Simulation summary

tetragonal PdAuPt4Co2 (P4mm) by EAM (force field) -> elastic constant C44 68.73 GPa, Poisson's ratio (Hill average) 0.393, longitudinal speed of sound in a polycrystal 4.120 km/s, transverse speed of sound in a polycrystal 1.730 km/s, elastic Debye temperature 241.1 K
hexagonal Al2Cu3La (P6/mmm) by PBEsol -> elastic constant C44 58.99 GPa, Poisson's ratio (Hill average) 0.312, longitudinal speed of sound in a polycrystal 4.949 km/s, transverse speed of sound in a polycrystal 2.589 km/s, elastic Debye temperature 339.0 K
tetragonal ordered Sn0.8Ge0.2Te (I4/mmm) by PBEsol -> elastic constant C44 15.91 GPa, Poisson's ratio (Hill average) 0.242, longitudinal speed of sound in a polycrystal 3.662 km/s, transverse speed of sound in a polycrystal 2.136 km/s, elastic Debye temperature 226.8 K; vs observed: Sn0.8Ge0.2Te (alloy, NaCl type, Fm-3m): Debye temperature 130 K (powder, effective value for Sn atoms, cubic phase, p-type, Mössbauer recoilless fraction)
tetragonal Ru4TiGe3 (I4/mmm) by PET-OMat-S (machine-learned potential) -> elastic constant C44 51.43 GPa, Poisson's ratio (Hill average) 0.337, longitudinal speed of sound in a polycrystal 5.620 km/s, transverse speed of sound in a polycrystal 2.787 km/s, elastic Debye temperature 386.2 K
rhombohedral Al2In2Sc3N7 (R3m) by PET-OMAD-S (machine-learned potential) -> elastic constant C44 115.5 GPa, Poisson's ratio (Hill average) 0.234, longitudinal speed of sound in a polycrystal 8.072 km/s, transverse speed of sound in a polycrystal 4.757 km/s, elastic Debye temperature 711.6 K
trigonal Ga3Fe2 (P-3m1) by MACE-MPA-0 (machine-learned potential) -> elastic constant C44 46.08 GPa, Poisson's ratio (Hill average) 0.303, longitudinal speed of sound in a polycrystal 4.871 km/s, transverse speed of sound in a polycrystal 2.589 km/s, elastic Debye temperature 352.1 K
tetragonal BiZnPd5 (P4/mmm) by PET-MAD-S 1.6 (machine-learned potential) -> elastic constant C44 56.95 GPa, Poisson's ratio (Hill average) 0.356, longitudinal speed of sound in a polycrystal 4.018 km/s, transverse speed of sound in a polycrystal 1.902 km/s, elastic Debye temperature 247.3 K
rhombohedral Zn6S5Te (R3) by Stillinger-Weber (force field) -> elastic constant C44 26.46 GPa, Poisson's ratio (Hill average) 0.330, longitudinal speed of sound in a polycrystal 5.171 km/s, transverse speed of sound in a polycrystal 2.605 km/s, elastic Debye temperature 313.4 K
Mn5Pb2Al (I4/mmm) by r²SCAN (remark: doubtful) -> elastic constant C44 41.24 GPa, Poisson's ratio (Hill average) 0.337, longitudinal speed of sound in a polycrystal 3.345 km/s, transverse speed of sound in a polycrystal 1.658 km/s, elastic Debye temperature 211.0 K
cubic In12Cr (Im-3) by PBEsol (remark: not the ground state) -> elastic constant C44 11.71 GPa, largest spin moment on one atom 3.598 μB, Poisson's ratio (Hill average) 0.377, longitudinal speed of sound in a polycrystal 2.838 km/s, transverse speed of sound in a polycrystal 1.261 km/s, elastic Debye temperature 146.7 K
tetragonal TaP (I41md) by PBEsol -> elastic constant C44 117.5 GPa, Poisson's ratio (Hill average) 0.266, longitudinal speed of sound in a polycrystal 5.797 km/s, transverse speed of sound in a polycrystal 3.272 km/s, elastic Debye temperature 434.9 K
L12 TaCo3 (Pm-3m) by PBEsol -> elastic constant C44 191.8 GPa, Poisson's ratio (Hill average) 0.268, longitudinal speed of sound in a polycrystal 6.079 km/s, transverse speed of sound in a polycrystal 3.424 km/s, elastic Debye temperature 501.8 K